DFT results

[OFR2] AlGaNP (110) [Pmc2₁], 15.2 Å thick (remark: doubtful: it includes the strain energy of another functional's geometry): surface energy = 0.79 J/m²
[AM05] ZrSc₂Ba₃O₉ [P3̄m1], Lu substituting for Sc (LuSc), 1 of 4 replaced (remark: doubtful: it includes the strain energy of another functional's geometry): substitution energy = 0.39 eV